Crystal, System, Method, Remark, Result
hafnon (HfSiO4), "vacancy-Ti pair (VHf–TiHf), in its lowest form at each charge", HSE06, not checked against measurements, "lowest principal value of the elastic dipole (positive if it expands the crystal) (charge -2, Fermi level at the valence band top) -5.8 eV; middle principal value of the elastic dipole (positive if it expands the crystal) (charge -2, Fermi level at the valence band top) 5.5 eV; highest principal value of the elastic dipole (positive if it expands the crystal) (charge -2, Fermi level at the valence band top) 8.7 eV"
amorphous In-Ga-Zn oxide (In:Ga:Zn = 1:3:6), "H atom (neighbours Zn at 1.62 Å (which has 3 O), Zn at 1.83 Å (4 O); nearest O at 2.60 and 2.64 Å) at interstitial H (charge -1; as H on metal; nearest metals Zn at 1.6 Å, Zn at 1.8 Å, Ga at 2.5 Å, Zn at 3.1 Å and Zn at 3.3 Å)", LAK on r²SCAN geometries, "such values missed their lab check, which had only other elements; a learned potential made the glass; usually not the lowest form at this charge", quadrupole coupling C_Q of ²H 0.048 MHz; field-gradient asymmetry η 0.76
bare wurtzite ZnO(10-10), "recoil ejection of O from the surface, kick along the outward normal to the O atom, which has 4 O-Zn bonds to the surface and lies 0.99 Å below the highest atom, 1.34 nm² cell at 0 K", r2SCAN, -, mean length of its O-Zn bonds to the surface (before the kick) 1.96 Å; Bader charge of the kicked O (before the kick) -1.25 e; mean Bader charge of the Zn bonded to it (before the kick) 1.24 e
regular Si-Si bond with added H and OH near the interface of SiO2 on Si0.5Ge0.5(001) strained to Si, 1.6 Å into the Si0.5Ge0.5 from interface 1, TASK, one site in one model; shallow levels aren't counted; a lower structure may be missing; its depth differs with its charge, stable charge across the gap of Si0.5Ge0.5 0.00 e
reaction of RuCl2(CO)3 with CH3OH to form Ru(CH3O)Cl(CO)3 and HCl in the gas phase, -, transition-state theory with Eckart tunneling on CCSD(T)//ωB97X-D3(BJ) (ωB97X-V for some structures), "the same calculation in ωB97M-V missed its lab check on rates; the pair may be trapped as a complex; its basis overbinds saddles with such heavy atoms, so the barrier is probably too low", "log10 of the rate constant in cm³ molecule⁻¹ s⁻¹ (100 °C, high-pressure limit) -17.2; log10 of the rate constant in cm³ molecule⁻¹ s⁻¹ (200 °C, high-pressure limit) -16.5; log10 of the rate constant in cm³ molecule⁻¹ s⁻¹ (300 °C, high-pressure limit) -16.0; log10 of the rate constant in cm³ molecule⁻¹ s⁻¹ (400 °C, high-pressure limit) -15.7"
pristine bixbyite-type In2O3(111), "Cl atom (bonded to 2 In of the surface) of reacted HfCl4 (split into Cl3Hf (on In and O) and Cl (on In)), coverage 0.56 per nm²", HSE06 ΔSCF on r²SCAN+rVV10 geometries, not checked against measurements; other products may be lower, core-level Cl 2p3/2 binding-energy shift (relative to Cl bonded to Hf in gaseous HfCl4) -2.87 eV
reaction Ni(EtCp)2* → Ni(EtCp)* + (EtCp)* on Ni(111), -, harmonic transition-state theory on r²SCAN+rVV10//rev-vdW-DF2, "the same calculation in rev-vdW-DF2 missed its lab check on barriers; only an estimate, as no saddle converged", "log10 of the forward rate constant in s⁻¹ (200 °C) 7.8; log10 of the forward rate constant in s⁻¹ (300 °C) 8.5; log10 of the forward rate constant in s⁻¹ (400 °C) 9.0; log10 of the backward rate constant in s⁻¹ (300 °C, per site at unit coverages) -6.3; log10 of the reaction probability per collision from the gas (300 °C) 0.0"
"SiH2(NHtBu)2 adsorbed on a free monolayer of MoS2, with one top S in 16 missing", "coverage 0.72 per nm², intact", r²SCAN+rVV10, -, deformation energy of the surface 0.00 eV; deformation energy of the adsorbate 0.01 eV; interaction energy of the deformed adsorbate and surface -0.69 eV; nonlocal dispersion term of the adsorption energy -0.55 eV